Calculated properties

- Ga-Zn-O in the amorphous phase (Ga:Zn at. ratio 5:1), Ga atom (bonded to 4 O at 1.85 to 1.89 Å), undefected host, quenched structure no. 6: LAK on r2SCAN geometries (remark: such values missed their lab check; a learned potential made the glass; the sign means little, as η is near 1) ⁷¹Ga quadrupolar coupling constant C_Q 15.5 MHz
- V single atom + 21.8° 5/7 tilt GB (N-N bonds) in free-standing h-BN monolayer: HSE06+rVV10 on r2SCAN+rVV10 geometries (remark: not checked against measurements) barrier to cross the sheet from its most stable binding site 2.72 eV
- single N atom inserted into amorphous Ta₅₀N₃₂O₁₈, in one cell, at the highest saddle of the easiest endless path, with nearby atoms Ta 1.95, Ta 1.96, Ta 2.02, Ta 2.15 Å away: r²SCAN (remark: a learned potential made the glass; no mode is imaginary here, as the unstable one also moves the host) N vibrational frequency (frozen host, lowest of three modes) 411 cm⁻¹, vibrational wavenumber of N in the frozen host (intermediate of three modes) 656 cm⁻¹, highest of the three N vibrational frequencies with host atoms fixed 803 cm⁻¹
- single Re atom adsorbed on Ni(100): RPBE (remark: the same calculation in r2SCAN+rVV10 missed its lab check on metal adatoms; the adatom is metastable, as it's lower once it enters or rearranges the surface) adsorption energy referenced to the isolated gas-phase atom (negative if bound) -4.393 eV
- Ga-Zn-O in the amorphous phase (Ga:Zn at. ratio 2:1), Ga atom (bonded to 4 O at 1.83 to 1.87 Å) (the highest in coupling of 3 such), undefected host, quenched structure no. 4: LAK on r2SCAN geometries (remark: such values missed their lab check; a learned potential made the glass) ⁷¹Ga quadrupolar coupling constant C_Q 14.7 MHz
- RuO₂ [P4₂/mnm], migration of the fluorine interstitial, ∥ [001], fastest axis: PBEsol + harmonic transition-state theory on rescaled r2SCAN geometries and vibrations (remark: not checked against measurements; run without spin, though r2SCAN would give the crystal moments; one saddle of the network is mostly a move of host atoms, with an assumed prefactor; an unconverged hop may be higher; a lower path may have been missed; most of the impurity would be trapped at vacancies, so a measured diffusivity would be lower) log₁₀[D(100 °C)/(m² s⁻¹)] -8.8, log₁₀[D(400 °C)/(m² s⁻¹)] -8.2, log₁₀[D(800 °C)/(m² s⁻¹)] -7.9, apparent activation energy of the diffusion coefficient at 400 °C 0.10 eV, log10 D0 (D0 in m²/s, T = 400 °C) -7.4
- gaseous Ru(HCOO)Cl3: ωB97M-V//ωB97X-V 2S + 1 of the lowest-energy spin state 3
- bare CoSi2(111), ending in a Si-Co-Si trilayer, Hf atom (in HfI3; bonded to 3 I, and to 4 Si and 3 Co of the surface) of reacted HfI4 (split into HfI3 (on Co and Si) and I (on Co and Si)), coverage 0.91 per nm²: RPBE ΔSCF on r2SCAN+rVV10 geometries (remark: not checked against measurements; other products may be lower; less sure for a transition metal in a compound) Hf 4f7/2 BE shift from Hf with 4 bonded I neighbors in HfI₄ vapor (WF of the adsorbate-free surface added) -2.54 eV
- bare NiSi(010), in the setting Pnma, whose b is the shortest axis, surface Si atom (bonded to 4 Ni and Si, and to C of the adsorbate; level with the adsorbate-free surface's top heavy atom; one of 2 alike) beside intact adsorbed pyrrole, coverage 0.89 per nm²: r2SCAN+rVV10 (remark: the thin slab distorts; the surface is metastable, as it has a lower form) min. Si-Ni bond distance 2.26 Å, longest Si–Ni bond 2.40 Å, bond distance R(Si–Si) 2.48 Å, Si(surface)-C(adsorbate) bond distance 1.93 Å
- the reaction MoCl5* → MoCl4* + Cl* on Mo(110) precovered with 14.3 Al per nm², 1.12 nm² cell: harmonic transition-state theory on rev-vdW-DF2 (remark: this method missed its lab check on clean surfaces' barriers; it may split as it lands; may be too fast, as any rise to the separated fragments isn't counted) log10 of the forward rate coefficient in s⁻¹ at 200 °C 12.1, log10 of the forward rate coefficient in s⁻¹ at 300 °C 12.2, log10 of the forward rate coefficient in s⁻¹ at 400 °C 12.3
- β-Si₃N₄(0001) terminated with 6.0 NH₂ and 6.0 NH groups per nm², reaction Ga-N-H* + TiCl4 → Ga-N-TiCl3* + HCl (next cycle's ligand exchange; following N-H* + GaMe3 → N-GaMe2* + CH4 and then N-GaMe2* + NH3 → N-GaMe(NH2)* + CH4 and then N-GaMe(NH2)* + NH3 → N-Ga(NH2)2* + CH4; the grafted Ga is bonded to one N and one NH2 of the surface), periodic cell with a 1.50 nm² cross section: transition-state theory on HSE06-D3(BJ)//r2SCAN+rVV10 (remark: r2SCAN+rVV10 missed its lab check on barriers; a higher saddle may lie on the way; the products lie above the transition state) log10(k/s⁻¹) from the adsorbed state at 100 °C 0.4, log10(k/s⁻¹) from the adsorbed state at 200 °C 3.0, log10(k/s⁻¹) from the adsorbed state at 300 °C 4.6, log10(k/s⁻¹) from the adsorbed state at 400 °C 5.7
- CH₃CH₂OH* dissociating to CH₂CH₂OH* + H* on Ir(111) at 2.5 Me-amd/nm², 1.61 nm² cell, Me-amd: N,N'-dimethylacetamidinate: harmonic transition-state theory on r2SCAN+rVV10//rev-vdW-DF2 (remark: the same calculation in rev-vdW-DF2 missed its lab check on clean surfaces' barriers) log10 of the forward rate coefficient in s⁻¹ at 200 °C 3.3, log10 of the forward rate coefficient in s⁻¹ at 300 °C 4.8, log10 of the forward rate coefficient in s⁻¹ at 400 °C 5.9, log10 kb (s⁻¹ per site, unit coverages) at 300 °C 4.9
- intermediate in the aqueous cleavage of the Si-O bond of Si(OH)3-OH by OH⁻, no further explicit waters, etchant at 1 mol/L, associative path; at this point: adduct: B3LYP-D4/C-PCM internuclear distance of the scissile Si–O bond to the leaving group 1.702 Å
- Se on Si's site near the interface of pseudomorphic Si0.75Ge0.25 on Si(001), 2.1 Å deep in Si₀.₇₅Ge₀.₂₅, measured from interface 1, 4-fold coordinated by Si: r²SCAN (remark: one site in one model; shallow levels aren't counted) q(EF = E_VBM), Si₀.₇₅Ge₀.₂₅ 2 e, stable charge state at the CBM of Si₀.₇₅Ge₀.₂₅ 0.00 e
- rhombohedral LaAlO₃ [R3̄c], defect pair of a substitutional fluorine impurity at the oxygen site and a lanthanum vacancy, charge-state-specific ground-state geometry: HSE (remark: rough, as the host's stress is far from linear; the supercell may bias an open shell's anisotropy; it may have changed its form; not checked against measurements) (-1/-2) charge transition level above the VBM at -2% biaxial strain in the (001) plane 0.463 eV, Fermi level above EV at which the stable charge state changes between -1 and -2, for the lowest-energy defect orientation at +1% strain under uniaxial stress along [100] 0.596 eV
- Mg substituting for Ga at the 180° domain wall on (112̄0) in wurtzite GaN, armchair-type inversion boundary, defect charge -1, wall area per defect 114 Å²: PBEsol on r2SCAN+rVV10 geometries (remark: not checked against measurements; uncorrected for its images' field, which can attract the wall) defect–wall interaction energy, with attraction counted as positive 0.030 eV, unsigned energy difference of the defect between the two domains 0.000 eV
- Al(CH3CH(CH2)CH3)2Cl adsorbed on the Al-terminated NiAl(100) surface: rev-vdW-DF2 zero-point energy change on adsorption (ΔZPE) -0.08 eV, sum of net atomic Bader charges over the adsorbate -0.58 e, change in work function due to adsorption of one adsorbate per 1.49 nm² -0.20 eV, ω_max of the adsorbate (harmonic) 2995 cm⁻¹
- OH-terminated α-cristobalite SiO₂(101) with 4.9 single Si-OH groups per nm², band of the bend of OH bonded to Si (the 2nd highest in wavenumber of 6 such; one mode per cell) at the reacting site before the step Si-O-H* + HfCl4 → Si-O-HfCl3* + HCl (earlier: SiCl4 binds at O-H and loses Cl as HCl, then H2O replaces the grafted group's Cl with OH, releasing HCl (three times)), lateral cell size 1.6 nm²: r2SCAN+rVV10 (remark: such values missed their lab check in r2SCAN+rVV10) harmonic vibrational wavenumber ν̃ 1085 cm⁻¹, harmonic band position after H → D exchange 799 cm⁻¹
- transition state for the gas-phase protolysis reaction TaF₅ + HBr → TaBrF₄ + HF, reaction path with 2S+1 = 1: ωB97X-D3(BJ) breaking Ta–F bond length 2.06 Å, Ta–F Mayer BO (bond being broken) 0.58, breaking H–Br bond length 1.64 Å, H–Br Mayer BO (bond being broken) 0.57, r(Ta–Br) for the bond being formed 2.72 Å, Mayer bond order of the forming Ta-Br bond 0.54
- reaction RhCp(CO)2* → RhCp(CO)* + CO* on Rh(211) precovered with 1.7 (Cp) per nm², simulation cell of 1.78 nm² in the surface plane: r2SCAN+rVV10//rev-vdW-DF2 (remark: the same calculation in rev-vdW-DF2 missed its lab check on clean surfaces' barriers; the layer rearranges into a higher form than its reference, and a lower one may exist; the search may have missed a lower arrangement of the layer; the slab's lower magnetic state isn't used) Ea,app (from the gas-phase reactant) -4.56 eV, transition-state destabilization relative to the clean surface, both energies referenced to the gas (positive = less stable) 0.64 eV
- amorphous In-Ga-Zn oxide (In:Ga:Zn = 1:4:1), O atom (bonded to 2 In and 1 Ga; 3.91 Å from the defect) at an O vacancy (charge 0; the missing O was bonded to 3 In and 1 Ga; nearest metals Ga at 1.6 Å, In at 1.8 Å, In at 2.6 Å, In at 2.7 Å and Ga at 3.2 Å): r²SCAN (remark: such values missed their lab check; a learned potential made the glass) ¹⁷O QCC (C_Q) 3.73 MHz, EFG asymmetry parameter η 0.32
- OsAl [Pm3̄m], substitutional sodium impurity at the aluminum site: r²SCAN net Bader charge of sodium 0.74 e, magnetic moment on the Na atom 0 μB, V_rel 3.9 Å^3, minimum Na-Os distance 2.67 Å, minimum Na-Al distance 2.97 Å
- α-quartz GeO₂, indium at an interstitial site, at the global minimum of its migration energy profile: r²SCAN (remark: a rival form or path lies close; not checked against measurements) lowest principal value of the defect elastic dipole, q = +3, Fermi energy at the valence-band maximum (expansion positive) -2.5 eV, intermediate principal value of the force dipole tensor (elastic dipole, positive for dilation of the crystal) in the +3 charge state, EF at the valence band top 3.7 eV, most positive principal value of the elastic dipole tensor for charge state +3, Fermi level pinned at the VBM (positive for an expansive defect) 5.1 eV
- zinc-blende GaP, substitutional tungsten impurity at the gallium site, charge state +1, S = 1, approximately Td symmetry: r2SCAN on HSE06 geometries N↑ − N↓ summed over all Ga atoms 0.35 electrons, N↑ − N↓ summed over all P atoms 0.24 electrons, N↑ − N↓ summed over all W atoms 1.41 electrons
- the gas-phase ligand exchange TaCl5 + GeH4 → TaHCl4 + GeH3Cl: CCSD(T)//ωB97X-D3(BJ) (remark: not checked against measurements; its basis overbinds saddles with such heavy atoms, so the barrier is probably too low) enthalpy of the singlet transition state relative to the separated reactants at 298 K 88.0 kJ mol⁻¹
- acetylacetone (enol) adsorbed on fluorinated hexagonal La2O3(0001), with 15.0 F per nm², coverage 0.83 × 10¹⁴ cm⁻², molecular state: r2SCAN+rVV10 (remark: not checked against measurements; one of several forms of this termination; the surface is metastable, as it has a lower form) adsorption energy E_ads (negative = exothermic) -1.25 eV
- Co [P63/mmc], in tension along [10-11], other stresses relaxed: GGA-PBEsol volume change at 8.8% tensile strain 0.6 %, volume change at 10% tensile strain -0.1 %
- 2H-MoSe₂, substitutional bismuth impurity at the selenium site: r2SCAN+rVV10 with HSE06 band edges (remark: such peaks were too low in GaN; this method missed its lab check on levels) Eem (radiative e⁻ capture, initial charge 0) 1.02 eV
- amorphous In-Ga-Zn oxide (In:Ga:Zn = 3:1:1), In atom (with a share of the trapped electrons; neighbours O at 2.10, 2.13, 2.21 and 2.22 Å; nearest metal Zn at 3.00 Å; 1.62 Å from the defect) at an O vacancy (charge 0; the missing O was bonded to 2 In and 2 Zn; nearest metals In at 1.6 Å, In at 1.8 Å, Zn at 2.3 Å, Zn at 2.5 Å and Zn at 3.2 Å): LAK on r2SCAN geometries (remark: such values missed their lab check, which had only other elements; a learned potential made the glass; includes a lasting rearrangement of the glass; the sign means little, as η is near 1) quadrupole coupling constant C_Q of ¹¹⁵In -95 MHz, EFG asymmetry parameter η 0.82
- diamond cubic Si [Fd3̄m], defect pair of a bismuth substitutional and an indium substitutional, charge-state-specific ground-state geometry: r²SCAN relaxation volume in charge state 0 26.2 Å^3, slope of the defect formation energy versus biaxial strain in the (001) plane (tensile positive) for charge state 0 -201 meV/%, rate of change of the formation energy with uniaxial-stress tensile strain along [110], q = 0, lowest value over orientations -100 meV/%, dE_f/dε for uniaxial stress ∥ [110] (ε > 0 in tension, q = 0, max. over orientations) -88 meV/%
- wurtzite GaN [P63mc], Al on Ga's site next to F on N's site, charge +1, spin 1/2, about Cs symmetry, nucleus: Ga with 4 N at 1.94 to 1.95 Å, 3.13 Å from the atom with the most spin, mean of 2 alike: PBEsol on HSE06 geometries (remark: this charge is never the stable one; the isotropic part lacks core polarization) isotropic hyperfine parameter a(⁶⁹Ga) 61.7 MHz, dipolar hyperfine coupling T(⁶⁹Ga) (A∥ = A_iso + 2T) 2.43 MHz
- In-Ga-O in the amorphous phase (In:Ga at. ratio 3:1), O atom (bonded to 2 In and 1 Ga; 2.44 Å from the defect) (the lower in coupling of 2 such) at interstitial H (charge -1; as H on metal; nearest metals In at 2.0 Å, In at 2.1 Å, In at 2.1 Å, In at 2.4 Å and In at 4.0 Å): LAK on r2SCAN geometries (remark: such values missed their lab check; a learned potential made the glass; usually not the lowest form at this charge) ¹⁷O QCC (C_Q) 4.40 MHz